Calculated properties

Crystal & Space group & Case & Method & Remark & Result \\
\hline
trigonal copper gallium telluride(11-20) slab & P3m1, no. 156 & d$_{slab}$ = 4.2 Å & DFT-r2SCAN & - & average distance from each atom to its closest neighbor 2.516 angstrom; film thickness (nucleus to nucleus) 2.818 angstrom; min. internuclear distance 2.497 angstrom \\
cubic yttrium rhodium antimonide YRhSb(110) slab & F-43m, no. 216 & d$_{slab}$ = 11.4 Å & DFT-r2SCAN & - & average distance from each atom to its closest neighbor 2.709 angstrom; film thickness (nucleus to nucleus) 9.201 angstrom; min. internuclear distance 2.675 angstrom \\
hexagonal intermetallic SrLa$_2$Cu$_6$(10-10) slab & P6/mmm, no. 191 & d$_{slab}$ = 12.8 Å & DFT-r2SCAN & - & average distance from each atom to its closest neighbor 2.664 angstrom; film thickness (nucleus to nucleus) 10.63 angstrom; min. internuclear distance 2.442 angstrom \\
tetragonal intermetallic Mg$_2$Sc$_3$Cu(110) slab & P4/mmm, no. 123 & d$_{slab}$ = 4.6 Å & DFT-r2SCAN & - & average distance from each atom to its closest neighbor 2.789 angstrom; film thickness (nucleus to nucleus) 2.242 angstrom; min. internuclear distance 2.564 angstrom \\
cubic intermetallic MgZrPtAg(110) slab & F-43m, no. 216 & d$_{slab}$ = 9.3 Å & DFT-r2SCAN & - & average distance from each atom to its closest neighbor 2.682 angstrom; film thickness (nucleus to nucleus) 8.227 angstrom; min. internuclear distance 2.566 angstrom \\
orthorhombic copper germanide(100) slab & - & d$_{slab}$ = 4.2 Å & DFT-r2SCAN & - & average distance from each atom to its closest neighbor 2.558 angstrom; film thickness (nucleus to nucleus) 2.225 angstrom; min. internuclear distance 2.553 angstrom \\
tetragonal intermetallic BaLa$_3$(110) slab & P4/mmm, no. 123 & d$_{slab}$ = 13.1 Å & DFT-r2SCAN & - & average distance from each atom to its closest neighbor 3.623 angstrom; film thickness (nucleus to nucleus) 12.09 angstrom; min. internuclear distance 3.408 angstrom \\
orthorhombic ZnPb$_3$STe$_3$(010) slab & Amm2, no. 38 & d$_{slab}$ = 11.8 Å & DFT-HSE06 & - & average distance from each atom to its closest neighbor 2.729 angstrom; film thickness (nucleus to nucleus) 10.91 angstrom; min. internuclear distance 2.620 angstrom \\
cubic intermetallic YbTl$_3$(111) slab & Pm-3m, no. 221 & d$_{slab}$ = 5.4 Å & DFT-r2SCAN & - & average distance from each atom to its closest neighbor 3.230 angstrom; film thickness (nucleus to nucleus) 2.890 angstrom; min. internuclear distance 3.225 angstrom \\
monoclinic cesium gold selenide CsAuSe$_3$(001) slab & C2/c, no. 15 & d$_{slab}$ = 3.5 Å & DFT-HSE06 & - & average distance from each atom to its closest neighbor 2.658 angstrom; film thickness (nucleus to nucleus) 2.692 angstrom; min. internuclear distance 2.356 angstrom \\
tetragonal CrGeO$_4$(110) slab & I4$_1$md, no. 109 & d$_{slab}$ = 4.4 Å & DFT-r2SCAN & - & average distance from each atom to its closest neighbor 1.783 angstrom; film thickness (nucleus to nucleus) 4.065 angstrom; min. internuclear distance 1.764 angstrom \\
rhombohedral InZnAsSe(11-20) slab & R3m, no. 160 & d$_{slab}$ = 16.7 Å & DFT-HSE06 & - & average distance from each atom to its closest neighbor 2.496 angstrom; film thickness (nucleus to nucleus) 15.53 angstrom; min. internuclear distance 2.437 angstrom \\
trigonal intermetallic Ni$_3$Cu$_2$Al(0001) slab & P-3m1, no. 164 & d$_{slab}$ = 12.3 Å & DFT-r2SCAN & - & average distance from each atom to its closest neighbor 2.465 angstrom; film thickness (nucleus to nucleus) 10.58 angstrom; min. internuclear distance 2.447 angstrom \\
rhombohedral rubidium scandium telluride RbScTe$_2$(11-20) slab & R-3m, no. 166 & d$_{slab}$ = 10.6 Å & DFT-HSE06 & - & average distance from each atom to its closest neighbor 3.047 angstrom; film thickness (nucleus to nucleus) 9.628 angstrom; min. internuclear distance 2.777 angstrom \\
rhombohedral intermetallic YNiCuZn(11-20) slab & R3m, no. 160 & d$_{slab}$ = 6.2 Å & DFT-r2SCAN & - & average distance from each atom to its closest neighbor 2.482 angstrom; film thickness (nucleus to nucleus) 4.140 angstrom; min. internuclear distance 2.346 angstrom \\
rhombohedral barium gold phosphide Ba$_2$AuP(11-20) slab & R-3m, no. 166 & d$_{slab}$ = 9.3 Å & DFT-HSE06 & - & average distance from each atom to its closest neighbor 3.126 angstrom; film thickness (nucleus to nucleus) 6.774 angstrom; min. internuclear distance 3.044 angstrom \\
rhombohedral yttrium nickel zinc oxide Y$_2$NiZnO$_6$(11-20) slab & R-3, no. 148 & d$_{slab}$ = 8.1 Å & DFT-HSE06 & - & average distance from each atom to its closest neighbor 1.930 angstrom; film thickness (nucleus to nucleus) 7.315 angstrom; min. internuclear distance 1.772 angstrom \\
CuRuBr6 & C2/m & sheet, 2 layers & r2SCAN+D3(BJ) & - & average distance from each atom to its closest neighbor 2.417 angstrom; vertical height h between the lowest and highest atoms 8.842 angstrom; average spacing between adjacent layers 5.475 angstrom \\
orthorhombic vanadium manganese silicide V$_5$Mn$_6$Si(010) slab & Cmmm, no. 65 & d$_{slab}$ = 12.0 Å & DFT-PBEsol & doubtful & average distance from each atom to its closest neighbor 2.401 angstrom; film thickness (nucleus to nucleus) 10.10 angstrom; min. internuclear distance 2.362 angstrom \\
Cu2Al & P-3m1 & (11-20) surface, 8.2 Å film & DFT-r2SCAN & - & average distance from each atom to its closest neighbor 2.477 angstrom; film thickness (nucleus to nucleus) 6.497 angstrom; min. internuclear distance 2.462 angstrom \\
rhombohedral ordered In$_{0.2}$Ga$_{0.8}$P(11-20) slab & R3m, no. 160 & d$_{slab}$ = 7.8 Å & DFT-HSE06 & - & average distance from each atom to its closest neighbor 2.356 angstrom; film thickness (nucleus to nucleus) 6.813 angstrom; min. internuclear distance 2.322 angstrom \\
Sc4TiO4Se4 & C2/m & (100) surface, 13.1 Å film & DFT-r2SCAN & - & average distance from each atom to its closest neighbor 2.222 angstrom; film thickness (nucleus to nucleus) 11.91 angstrom; min. internuclear distance 1.860 angstrom \\
orthorhombic hafnium ruthenium silicide HfRuSi(100) slab & Pnma, no. 62 & d$_{slab}$ = 9.5 Å & DFT-r2SCAN & - & average distance from each atom to its closest neighbor 2.517 angstrom; film thickness (nucleus to nucleus) 9.216 angstrom; min. internuclear distance 2.363 angstrom \\
monoclinic barium silver germanide Ba$_4$AgGe(001) slab & C2/c, no. 15 & d$_{slab}$ = 6.2 Å & DFT-r2SCAN & - & average distance from each atom to its closest neighbor 3.240 angstrom; film thickness (nucleus to nucleus) 3.581 angstrom; min. internuclear distance 3.037 angstrom \\
β-tungsten monoboride(100) slab & - & d$_{slab}$ = 7.9 Å & DFT-r2SCAN & - & average distance from each atom to its closest neighbor 2.063 angstrom; film thickness (nucleus to nucleus) 6.315 angstrom; min. internuclear distance 1.812 angstrom \\
TlTaSe3 & Pnma & (001) surface, 14.7 Å film & DFT-HSE06 & - & average distance from each atom to its closest neighbor 2.593 angstrom; film thickness (nucleus to nucleus) 14.23 angstrom; min. internuclear distance 2.358 angstrom \\
monoclinic copper phosphide CuP$_4$(010) slab & P2$_1$/c, no. 14 & d$_{slab}$ = 9.7 Å & DFT-r2SCAN & - & average distance from each atom to its closest neighbor 2.224 angstrom; film thickness (nucleus to nucleus) 8.887 angstrom; min. internuclear distance 2.144 angstrom \\
TlSe-type thallium indium ditelluride(101) slab & I4/mcm, no. 140 & d$_{slab}$ = 8.1 Å & DFT-PBEsol & - & average distance from each atom to its closest neighbor 2.879 angstrom; film thickness (nucleus to nucleus) 6.350 angstrom; min. internuclear distance 2.642 angstrom \\
tetragonal intermetallic V$_4$CrMn$_3$(110) slab & P4/mmm, no. 123 & d$_{slab}$ = 10.1 Å & DFT-r2SCAN & - & average distance from each atom to its closest neighbor 2.422 angstrom; film thickness (nucleus to nucleus) 8.134 angstrom; min. internuclear distance 2.350 angstrom \\
orthorhombic intermetallic NbCo$_6$Al$_5$(010) slab & Cmmm, no. 65 & d$_{slab}$ = 12.2 Å & DFT-PBEsol & - & average distance from each atom to its closest neighbor 2.433 angstrom; film thickness (nucleus to nucleus) 10.39 angstrom; min. internuclear distance 2.381 angstrom \\
intermetallic BaPtAuBi$_2$ & - & (100)-oriented slab, ~10 Å thick, indexed on the ordered crystal's axes, outermost Bi replaced by P & DFT-PBEsol & - & average distance from each atom to its closest neighbor 2.714 angstrom; vertical height h between the lowest and highest atoms 8.182 angstrom; substituent–host nearest-neighbor distance in the film 2.285 angstrom \\
intermetallic Mg$_2$Y$_3$Sc & - & (101)-oriented slab, thickness ≈ 14 Å, indexed as {301} in the underlying tetragonal cell, Li substituted for the outermost Mg & DFT-PBEsol & - & average distance from each atom to its closest neighbor 3.230 angstrom; vertical height h between the lowest and highest atoms 12.64 angstrom; substituent–host nearest-neighbor distance in the film 3.290 angstrom \\